DFT results

transition-state theory on rev-vdW-DF2//r2SCAN+rVV10 (no better than guessing on published processes) run on clean Ru(0001) compared with amorphous SiO2 with an OH density of 4.1 nm⁻², initial uptake of MoCl5 after the inhibitor 3-hexyne (100 Pa; a layer with a one-molecule gap in each cell wherever it stays), precursor partial pressure 10 Pa (remark: this method missed its lab check on sticking probabilities; first steps on ideal surfaces, not a film's selectivity; one patch of a glass that a learned potential made; the slab has a lower form; this approach missed its lab check on selectivity; uptake on Ru(0001) may be too high; uptake on SiO2 may be too low) finished: orders of magnitude by which uptake on Ru(0001) is faster than on SiO2 at 250 °C = 2.0, orders of magnitude by which uptake on Ru(0001) is faster than on SiO2 at 400 °C = 2.5, orders of magnitude by which uptake on Ru(0001) is faster than on SiO2 at 550 °C = 2.8